Simulation summary

r2SCAN meta-GGA run on WCo2Ga [P4/mmm], neutral Co_W defect, 32-atom cell, chemical potentials of the pure elements finished: formation energy = 0.95 eV
HSE06 hybrid DFT run on Pb7S2Te5 [P-1], Ga_Pb defect (next to 3 S and 3 Te), 1 in every 14 substituted (remark: doubtful: the cells may differ in a second way, such as a distortion that only some of them made, so their differences needn't come from the stated change) finished: substitution energy = 0.99 eV
PET-OMat-S (machine-learned potential) run on ordered Mg0.2Zn0.8Sc [P4/mmm] (remark: without LO-TO splitting) finished: highest zone-center phonon = 248 cm-1
r2SCAN meta-GGA run on inverse Heusler Fe2CoGe (110) surface, t_film = 6.0 Å finished: surface energy = 1.86 J/m2
r2SCAN meta-GGA run on Mg3RhAl3Si2 (10-10) surface [P-62m], t_film = 17.4 Å finished: mean distance to the nearest neighbour = 2.594 Å, distance between the film's outermost nuclei = 15.96 Å, shortest distance between two atoms = 2.496 Å
LAK run on CsRbAg6S4 [C2/m] finished: calculated band gap = 2.43 eV
DFT (PBEsol) run on Ba2Au4Sn3Sb [C222], Ca_Ba defect, 1 in every 6 substituted finished: density of states within about 0.4 eV of the Fermi level = 0.431 states/eV per atom
r2SCAN meta-GGA run on AlGeP (11-20) surface [P3m1], t_film = 7.8 Å finished: mean distance to the nearest neighbour = 2.350 Å, distance between the film's outermost nuclei = 6.735 Å, shortest distance between two atoms = 2.295 Å